Computed values

crystal; space group; case; functional; remark; result
sodium metaaluminate; Pna21, no. 33; -; r2SCAN; -; "Na-projected mean phonon frequency 206 1/cm; Al-projected mean phonon frequency 486 1/cm; O-projected mean phonon frequency 473 1/cm"
BiAlRuO6; P42nm, no. 102; -; r2SCAN; -; "highest phonon frequency ω_max 752 1/cm; average phonon wavenumber 391 1/cm; first-moment Debye temperature 750 K; largest phonon band gap 29 1/cm; vibrational zero-point energy 72.7 meV per atom; mass-specific isochoric heat capacity at 298 K 0.380 kJ/(kg K)"
Ti4Ni2O; Fd-3m; -; r2SCAN; without LO-TO splitting; maximum zone-center phonon frequency (no LO-TO splitting) 480 1/cm
aluminum orthovanadate; I-4, no. 82; electrons in the conduction band; HSE06 + spin-orbit coupling; -; "S at carrier concentration 1e+18 cm⁻³ and T = 900 K -849 μV/K; S at carrier concentration 1e+19 cm⁻³ and T = 900 K -651 μV/K; S at carrier concentration 1e+20 cm⁻³ and T = 900 K -452 μV/K; S at carrier concentration 1e+21 cm⁻³ and T = 900 K -253 μV/K"
CuBe2GaSe4; I-42m, no. 121; p-type transport; HSE06 + spin-orbit coupling; -; maximum power factor divided by relaxation time at 300 K with a Seebeck coefficient magnitude of at least 100 μV/K 8.4 ×10¹⁰ W/(m K² s)
BaPr2CoS5; I4/mcm, no. 140; for T = 300 K; r2SCAN; -; "cubic force at classical thermal amplitudes (% of harmonic) 18; four-phonon share of heat-carrying phonon scattering in per cent 9; coherences' conductivity κC as a percentage of total lattice thermal conductivity 16"
barium digermanide; Pnma, no. 62; for T = 300 K; r2SCAN; -; "intragranular κ_lat along the a axis (grain size 100 nm) 0.73 W m⁻¹ K⁻¹; intragranular κ_lat along the b axis (grain size 100 nm) 0.92 W m⁻¹ K⁻¹; phonon thermal conductivity in the c direction inside one 100 nm grain 0.82 W m⁻¹ K⁻¹"
SmCrO3; Pnma; at 300 K; r2SCAN+U; -; "phonon frequency below which 50% of the heat is carried for a grain size of 100 nm 78 1/cm; phonon frequency below which 90% of the heat is carried for a grain size of 100 nm 297 1/cm"
LiMnO(AsO4); P-1; at 300 K; r2SCAN+U; -; "median MFP of heat-carrying phonons 27 nm; median phonon group velocity (heat-carrying modes) 3.8 km/s; median phonon lifetime (heat-carrying modes) 6.6 ps"
chromium metal; Im-3m, no. 229; -; r2SCAN; -; "average linear coefficient of thermal expansion (CTE) at 1000 K 13.3 ppm/°C; average linear coefficient of thermal expansion (CTE) at 1300 K 13.2 ppm/°C"
Sr2CuGaO3S; P4/nmm, no. 129; p-type transport; r2SCAN + spin-orbit coupling; The undoped crystal's own electrons and holes change the coefficient by 10 μV/K or more up to 10¹⁸ per cm³ at 900 K, and the second set's often at heavier doping and lower temperature too. Those values hang on the gap, and on giving electrons and holes the same relaxation time. r2SCAN usually makes a gap too narrow. HSE06 gives these bands a gap of 2.05 eV; "S at carrier concentration 1e+18 cm⁻³ and T = 900 K 674 μV/K; S at carrier concentration 1e+19 cm⁻³ and T = 900 K 502 μV/K; S at carrier concentration 1e+20 cm⁻³ and T = 900 K 304 μV/K; S at carrier concentration 1e+21 cm⁻³ and T = 900 K 110 μV/K"
Zn2SeS; R3m; -; r2SCAN; -; mass-specific isochoric heat capacity at 298 K 0.382 kJ/(kg K)